Computed values

WC predicts that a nanosheet of Ge₂SSe has an IP of 4.6 eV. TASK predicts that SrCaSn₂O₆ (No. 123) has a CBM effective mass of 0.24 mₑ. PET-OMat-S (machine-learned potential) gives TiNiAl₂ (No. 31) a volume of 14 Å^3/atom. LDA predicts that SnPt₂Te₆ (No. 164) has an electronic DOS in a window of about ±0.2 eV centered on the Fermi energy of 0.456 states/eV per atom. LDA gives cubic elpasolite K₂NaCrF₆ a maximum local spin moment of 2.367 μB. PBEsol predicts that Ga₂NP (No. 123) has a volume of 13 Å^3/atom. PBE+U gives Lu2GdFe7Si2 (P63/mmc) a maximum local spin moment of 7.070 μB. PBE gives CoCu (No. 12) (under uniaxial strain of -1.6% in the [100] direction) a maximum local spin moment of 1.592 μB, an E_strained − E_unstrained of 0.525 meV per atom and an axial stress under uniaxial loading (tensile positive) of -1.175 GPa.